Computed values

As1 In2 P1 (Pmm2, No. 25), biaxial ε_∥ = +3%, (001) plane / PET-OMAD-S (machine-learned potential) / strain energy: 10.66 meV atom⁻¹ / mean in-plane normal stress in the tension-positive convention: 2.032 GPa
C2 Si1 Zr1 (P3m1, No. 156), biaxial ε_∥ = -1.6%, (0001) plane / PET-OMat-S (machine-learned potential) / strain energy: 7.222 meV atom⁻¹ / mean in-plane normal stress in the tension-positive convention: -5.545 GPa
HfZr2Ti2N5 (C2/m), +2% biaxial strain in the (001) plane, other dimensions held / SevenNet-0 (machine-learned potential) / strain energy: 17.52 meV atom⁻¹ / mean in-plane normal stress in the tension-positive convention: 11.87 GPa
lithium oxide (Fm-3m, No. 225), biaxial ε_∥ = -2%, (111) plane / rigid-ion Morse (force field) / strain energy: 5.109 meV atom⁻¹ / mean in-plane normal stress in the tension-positive convention: -5.128 GPa